DFT results

Crystal  Space group  System  Theory  Remark  Energy of formation [eV per atom]  measured
GeC  Imm2  sheet, 1 layer  PET-MAD-S 1.6 (machine-learned potential)  doubtful: it includes the strain energy of another functional's geometry  0.80  -
Ba3 Hf1 O5  I4/mcm  -  SevenNet-0 (machine-learned potential)  -  -2.92  -
Ge1 Pd2 Pt2 Si3  Pm  -  PET-OMat-S (machine-learned potential)  -  -0.56  -
B2 Na4 O5  C2/c  -  LDA  doubtful: it includes the strain energy of another functional's geometry  -2.39  -
quartz-type germanium dioxide  -  -  PBE  -  -1.48  formation enthalpy = -131.7 kcal/mol (quartz type)
Hg1 Ir1 O3  Cmcm  -  PBE  -  -0.46  -
Bi1 I2 S2 Sb1  Pmc2₁  -  PBE+D3(BJ)  -  -0.59  -
L21 NbRu₂Al  -  -  PBEsol  -  -0.64  -
scheelite-type zirconium silicate  -  -  MACE-MPA-0+D3(BJ) (machine-learned potential)  -  -3.29  ZrSiO4 (zircon, I41/amd): formation enthalpy = -2035.5 kJ/mol (298 K, drop solution calorimetry)
ordered AlAs₀.₇₅P₀.₂₅  P4̄3m  -  PET-OMat-S+D3(BJ) (machine-learned potential)  -  -0.45  -
Ge2 Sc2 Se5  P3̄m1  -  LDA  doubtful: it includes the strain energy of another functional's geometry  -1.00  -
TaRhTe4  Pmn21  sheet, 1 layer  PBE+D3(BJ)  -  -0.25  -
Ga4 Na1  I4/mmm  -  r²SCAN  -  -0.19  -
Ni1 Ru1 Si4  C2/m  -  PBE  -  -0.38  -
Ge2 S3 Sn2 Te1  Pm  -  rev-vdW-DF2  -  -0.36  -
Nb1 Se8 Ta2 V1  P1̄  -  PBEsol  not the ground state  -0.65  -